First-principles data

We ran r2SCAN+rVV10 on the reaction Mg-O-H* + InMe3 → Mg-O-InMe2* + CH4 (next cycle's ligand exchange; following O-H* + MgCp2 → O-Mg(C5H5)* + CpH and then O-Mg(C5H5)* + H2O → O-Mg(OH)* + CpH; the grafted Mg is bonded to two O and one OH of the surface) on α-cristobalite SiO2(101) with a single-silanol surface concentration of 4.9 × 10¹⁴ cm⁻² (1.63 nm² cell) (remark: not checked against measurements; the reference surface relaxed to a lower form; the starting fragment isn't quite the equation's) and found that its adsorption energy E_ads of the reactant (negative = exothermic) is -1.15 eV, its reaction energy after byproduct desorption, relative to the separated reactants is -2.26 eV, its pre-desorption reaction energy E_rxn (vs. separated reactants) is -2.37 eV and its ΔE for desorption of the volatile product is 0.11 eV.